Simulation summary

ωB97M-V/C-PCM//B3LYP-D4 with no outer waters run on the aqueous half-reaction [VF5(OH)]⁻ + H⁺ + e⁻ ⇌ [VF5(H2O)]⁻ (remark: the same calculation in ωB97M-V/SMD missed its lab check) finished: standard reduction potential on the SHE scale = 2.08 V
r2SCAN-D4/SMD//B3LYP-D4 with no outer waters and a literature proton hydration energy run on electrode reaction [WO₂Cl(OH)(H₂O)₂](aq) + e⁻ → [WOCl(OH)₃(H₂O)]⁻(aq) (remark: the same calculation in ωB97M-V/SMD missed its lab check; the method's mean absolute error on like measurements is 0.26 V) finished: standard reduction potential on the SHE scale = -0.71 V
r2SCAN-D4/SMD//B3LYP-D4 with no outer waters and a literature proton hydration energy run on electrode reaction [TiF(OH)₃(H₂O)₂](aq) + e⁻ → [TiF(OH)₃(H₂O)₂]⁻(aq) (remark: the same calculation in ωB97M-V/SMD missed its lab check; the method's mean absolute error on like measurements is 0.26 V) finished: standard reduction potential on the SHE scale = -1.60 V
r2SCAN-D4/SMD//B3LYP-D4 with no outer waters run on the aqueous half-reaction [TiF(OH)3(H2O)2] + H⁺ + e⁻ ⇌ [TiF(OH)2(H2O)3] (remark: the same calculation in ωB97M-V/SMD missed its lab check; the method's mean absolute error on like measurements is 0.26 V) finished: standard reduction potential on the SHE scale = -0.96 V
ωB97M-V/SMD//B3LYP-D4 with 12 explicit outer waters run on one-electron, one-H⁺ reduction of the aqueous dianion [TiOCl₂(OH)₂(H₂O)]²⁻ giving [TiCl₂(OH)₃(H₂O)]²⁻ (remark: the method's mean absolute error on like measurements is 0.19 V; a species often fell apart among outer waters) finished: standard reduction potential on the SHE scale = -0.15 V
r2SCAN-D4/SMD//B3LYP-D4 with no outer waters run on reduction half-reaction of [SbOF₃(OH)₂]²⁻ in aqueous solution, [SbOF₃(OH)₂]²⁻ + 2 H⁺ + 2 e⁻ → [SbF₃(OH)₂]²⁻ + H₂O (remark: the same calculation in ωB97M-V/SMD missed its lab check; the method's mean absolute error on like measurements is 0.26 V) finished: standard reduction potential on the SHE scale = 0.39 V
PBE0-D3(BJ)/SMD//B3LYP-D4 with no outer waters and a literature proton hydration energy run on aqueous-phase redox equilibrium [VOF(OH)(H₂O)₃]⁺ + e⁻ ⇌ [VOF(OH)(H₂O)₃]⁰ (remark: the same calculation in ωB97M-V/SMD missed its lab check; the method's mean absolute error on like measurements is 0.38 V) finished: standard reduction potential on the SHE scale = 0.98 V